Compound & Symmetry & System & Theory & Result \\
\hline
GeSi3 & P-4m2, no. 115 & Ni_Ge, ordered alloy & HSE06 hybrid DFT & distance from the Ni atom to its nearest neighbour, Si (charge 0) 2.24 Å; displacement of the Ni atom from the lattice site (charge 0) 0.06 Å; distance from the Ni atom to its nearest neighbour, Si (charge -1) 2.23 Å; displacement of the Ni atom from the lattice site (charge -1) 0.04 Å \\
FeSi-type RuSi & P213, no. 198 & Ni_i & HSE06 hybrid DFT & distance from the Ni atom to its nearest neighbour, Si (charge 0) 2.02 Å; distance from the Ni atom to its nearest neighbour, Si (charge -1) 2.03 Å; distance from the Ni atom to its nearest neighbour, Si (charge -2) 2.03 Å \\